{"compound": "CsNbO(SO4)2", "space_group": "Pnma", "method": "HSE", "theoretical E_gap [eV]": 4.60}